Simulation summary

We ran r²SCAN on near-interfacial V_O defect with one H atom added, a-ZrO<sub>2</sub> on a-Al<sub>2</sub>O<sub>3</sub> (0.6 Å into the amorphous ZrO2 from interface 1) (remark: one site in one model; not checked against measurements) and found that its H binding energy relative to interstitial H 5.8 Å into a-ZrO<sub>2</sub>, positive if bound, E<sub>F</sub> at the CBM of a-ZrO<sub>2</sub> is 0.04 eV.